Simulation summary

With r2SCAN, we obtain for orthorhombic IrAsTe(100) in Pmn21, No. 31 (slab thickness = 9.8 Å) a theoretical band gap of 0.00 eV.